Task: estimate the HSE06 on r2SCAN+rVV10 geometries result for a free-standing (101) slab of polar orthorhombic (Pca21) Hf₀.₅Zr₀.₅O₂ with 4 cation layers (polarization along c, alternating Hf and Zr planes, 1 F⁻ adsorbed on the positive surface and as many O replaced by F on the negative surface per 37 Å² cell) (remark: not checked against measurements).
Answer: surface energy per unit area (mean of both faces, relative to the crystal and free HF and H2O at 0 K) 0.9 J/m2, excess energy over the bulk monoclinic (P21/c) polymorph and free HF and H₂O molecules at 0 K 593.9 meV per cation, energy of the parent bulk crystal relative to the bulk monoclinic (P21/c) phase 66.5 meV per cation, E(modified film + released H₂O) − E(bare film + consumed HF), per pair of charges added to the faces -3.547 eV, E_vac at the face with positive polarisation charge referenced to E_vac at the face with negative polarisation charge -0.96 eV and change in ionization potential relative to the bare film (from the bulk VBM, averaged over both surfaces) 1.33 eV

Task: estimate the optB88-vdW//rev-vdW-DF2 result for the vanadium disilicide(101̄0) surface in P6₂22 (outer planes as cut: V/Si2/Si/V2 at depths of 0.0/0.6/1.3/2.0 Å) (remark: not checked against measurements).
Answer: surface energy per unit area (at mid-range chemical potentials) 2.5 J/m2

Task: estimate the r2SCAN+rVV10 result for a slab model of the antipolar orthorhombic Pbca ZrO₂ (001) surface (free-standing, 6 cation layers) (Miller indices referred to a 10.1 × 5.3 × 5.1 Å cell, 5 H₂O adsorbed per 53 Å² surface cell on each side) (remark: this method missed its lab check).
Answer: surface energy per unit area (mean of both faces, relative to the crystal and free H2O at 0 K) -0.4 J/m2 and binding energy per adsorbed H₂O relative to the pristine film (negative for favorable binding) -1.587 eV

Task: estimate the one-shot HSE06 on r2SCAN+rVV10 orbitals and geometries result for a free-standing (110) slab of polar orthorhombic (Pca21) HfO₂ with 8 cation layers (polar axis along c, 1 O replaced by NH on each surface per 36 Å² cell) (remark: not checked against measurements).
Answer: surface energy per unit area (mean of both faces, relative to the crystal and free NH3 and H2O at 0 K) 2.1 J/m2, excess energy over the bulk monoclinic (P21/c) polymorph and free NH₃ and H₂O molecules at 0 K 679.5 meV per cation, energy of the parent bulk crystal relative to the bulk monoclinic (P21/c) phase 71.9 meV per cation and total-energy change per substitution of NH for O on the bare film, with uptake of NH₃ and release of H₂O (negative when energetically favoured) 1.054 eV

Task: estimate the PBEsol result for the (6 5 1̄) facet of tungsten in Im3̄m (non-reconstructed, misoriented from the (110) plane) (remark: not checked against measurements).
Answer: surface energy per unit area 3.8 J/m2

Task: estimate the LDA on r2SCAN+rVV10 geometries result for an isolated MgO(210) slab of 19 cation planes built from the B1 (Fm-3m) phase (clean surface) (remark: not checked against measurements).
Answer: surface energy per unit area (mean of both faces) 1.9 J/m2, energy relative to the bulk rock salt (Fm-3m) phase 249.7 meV per cation and magnitude of the vacuum potential step across the slab 0.00 eV

Q: What does r2SCAN+rVV10 give for a free-standing (100) film of 8 cation layers cut from anatase (I41/amd) TiO2 (2×1 cell, with 4 HCl taken up on each face per 72 Å² cell) (remark: not checked against measurements)?
A: The surface energy per unit area (mean of both faces, relative to the crystal and free HCl at 0 K) is -0.2 J/m2 and the binding energy per adsorbed HCl relative to the pristine film (negative for favorable binding) is -1.283 eV.

As measured, Al (Fm-3m) has a mean surface energy of 1.14 J/m² (in ultra high vacuum or helium).
Q: What does r2SCAN+rVV10 on rescaled PBEsol geometries give for the aluminum(223) surface in Fm3̄m (non-reconstructed, misoriented from the (111) plane) (remark: not checked against measurements)?
A: The surface energy per unit area is 1.2 J/m2.